{"compound": "InAl4N2P3", "space_group": "#160", "method": "PBEsol", "incompressibility [GPa]": 103}
{"compound": "LaAg3In2", "space_group": "#65", "method": "PET-MAD-S 1.6 (machine-learned potential)", "incompressibility [GPa]": 75}
{"compound": "V2NiSi2", "space_group": "#127", "method": "PBEsol", "incompressibility [GPa]": 199}
{"compound": "SrMg3Cd2", "space_group": "P6/mmm", "method": "PBEsol", "incompressibility [GPa]": 37}
{"compound": "Ba4MgTe5", "space_group": "R-3m", "method": "PBEsol", "incompressibility [GPa]": 35}
{"compound": "coloradoite (mercury telluride)", "system": "at 1 GPa", "method": "PBEsol", "incompressibility [GPa]": 47, "measured": "HgTe (zincblende, F-43m) at ambient pressure: bulk modulus 43 GPa"}
{"compound": "W4SeS3Te4", "space_group": "Cm", "method": "rVV10", "incompressibility [GPa]": 44}
{"compound": "ZrNi2Al", "space_group": "P63/mmc", "method": "MACE-MPA-0 (machine-learned potential)", "incompressibility [GPa]": 151}
{"compound": "YNi2Ga", "space_group": "#166", "method": "HSE06", "incompressibility [GPa]": 99}
{"compound": "ZrAlC2", "space_group": "#123", "method": "PET-OMAD-S (machine-learned potential)", "incompressibility [GPa]": 195}
{"compound": "MoFeCoSi", "space_group": "#216", "method": "PBEsol", "incompressibility [GPa]": 259}
{"compound": "BaAuGe3", "space_group": "#107", "method": "HSE06", "incompressibility [GPa]": 69}